acetic acid adsorbed on TiN(111), with a full layer of O in the places of the next N, not dissociated, surface concentration 1.08E14 cm-2 by r²SCAN+rVV10 (remark: an idealized termination; at best metastable, as a reacted form is lower in r2SCAN+rVV10; a bond of the surface opens) → shortest bond from adsorbate O to surface Ti 1.99 Å, shortest hydrogen bond (O-H···O, from the adsorbate's H to the acceptor) 1.58 Å, largest change in C-O bond length on adsorption -0.071 Å, largest change in O-H bond length on adsorption 0.054 Å, largest change in C-C bond length on adsorption -0.013 Å